DFT results

PBE+U gives Cr2 O5 Si1 in Cmc2$_1$ an E$_{form}$ of -2.52 eV per atom. PBEsol gives C1 Ge1 Pb1 Sn1 in Pmm2 (remark: doubtful: it includes the strain energy of another functional's geometry) an E$_{form}$ of 0.82 eV per atom. r2SCAN gives Ge1 Si1 Ti2 in P$\bar{6}$m2 (remark: doubtful: it includes the strain energy of another functional's geometry) an E$_{form}$ of -0.44 eV per atom. vdW-DF-cx predicts that As3 Ga2 In2 Sb1 in P3m1 has an E$_{form}$ of -0.15 eV per atom. RPBE gives B1 In1 N2 in P3m1 (remark: doubtful: it includes the strain energy of another functional's geometry) an E$_{form}$ of 0.35 eV per atom. PBEsol gives Br3 Cs2 I3 Pb2 in Pmm2 (remark: doubtful: it includes the strain energy of another functional's geometry) an E$_{form}$ of -1.27 eV per atom. PBE+D3 predicts that Si2CGe in P3m1 (remark: doubtful: it includes the strain energy of another functional's geometry) has an E$_{form}$ of 0.36 eV per atom. PBEsol predicts that NiSi2 in Fm-3m has an E$_{form}$ of -0.45 eV per atom. In the lab, it shows a formation enthalpy of -94.2 kJ/mol (298 K).